DFT results

Ti2CSi [P6_3/mmc], under biaxial strain of +1.5% in the (0001) plane; PET-MAD-S 1.6 (machine-learned potential); lowest optical phonon at the zone centre (negative if imaginary): 122.1 cm⁻¹
Lu4N2O3 [C2/m]; PBEsol; hole mass (harmonic mean over directions): 2.173 m_e; shear modulus (Hill average): 68.18 GPa; Young's modulus (Hill average): 175.0 GPa; Poisson's ratio (Hill average): 0.283; longitudinal speed of sound in a polycrystal: 4.740 km/s
VW3N4 (vanadium tungsten nitride) [Amm2], same cell size and shape as TaW3N4; r2SCAN; density of states within about 0.2 eV of the Fermi level: 0.542 states/eV per atom
V7Ge (vanadium germanide) [Pm-3]; RPA@r2SCAN (remark: doubtful: it includes the strain energy of another functional's geometry); formation energy: -0.2 eV per atom
Mo6PtGa intermetallic [Pm-3]; OFR2 (remark: doubtful); density of states within about 0.2 eV of the Fermi level: 0.689 states/eV per atom
Co7Au intermetallic [Fm-3m]; r2SCAN; volume: 12 Å³ per atom
gamma-GaSe [R3m], -0.8% uniaxial strain along [11-20]; BEEF-vdW (remark: doubtful: the differences between the cells may be largely numerical noise or rounding; without LO-TO splitting); highest zone-center phonon frequency: 289 cm⁻¹ [experimental value: unstrained GaSe (γ, R3m): highest zone-centre phonon 307.4 cm⁻¹ (single crystal, 298 K, A1 mode, Raman scattering)]
moly disulfide [R-3m], same cell size and shape as HfS2; LDA; net magnetic moment: 0.0 μB per atom